First-principles data

amorphous form of InGaZnO4, O atom (bonded to 2 In and 2 Zn; 2.54 Å from the defect) at interstitial H (charge +1; as a hydroxyl; nearest metals Zn at 2.5 Å, Zn at 2.5 Å, In at 2.6 Å, Zn at 2.7 Å and Ga at 3.1 Å) by DFT (r2SCAN) (remark: not checked against measurements; a learned potential made the glass; includes a lasting rearrangement of the glass; without the cell's charged background, about 0.2 eV higher per unit of positive charge; with the core hole its sign may differ) => initial-state O 1s binding-energy shift (relative to its element's mean in the defect-free film) 0.21 eV, initial-state O 1s binding-energy shift (relative to the same atom without the defect) -0.28 eV